compound  system  functional  remark  ⁶⁷Zn NQCC (C_Q) [MHz]
amorphous In-Ga-Zn oxide (In:Ga:Zn = 5:1:6)  Zn atom (bonded to 4 O at 1.97 to 2.06 Å), defect-free, quenched sample 1  r2SCAN with semicore states  such values missed their lab check; a learned potential made the glass  34.8